Calculated properties

crystal & symmetry & system & theory & result \\
\hline
Ni1 Si3 & No. 11 & - & r2SCAN & energy of formation -0.13 eV per atom \\
Bi1 O6 V1 Zn2 & No. 2 & - & r2SCAN & density 6.22 g/cm³; energy above competing phases 3 meV/atom; cohesive energy 4.62 eV/atom \\
LaYCu3 & Cmcm & - & r2SCAN & mean surface energy of the equilibrium shape 0.91 J/m²; share of the equilibrium shape on its main form of face 37 %; flatness of the equilibrium shape 1.59; elongation of the equilibrium shape 1.1; sphericity of the equilibrium shape 0.88; formation energy of a 5 nm particle -0.026 eV per atom \\
HgCd2Se3 & Cc & neutral Se vacancy & r2SCAN+rVV10 & change of the net moment by a vacancy 0.00 μB \\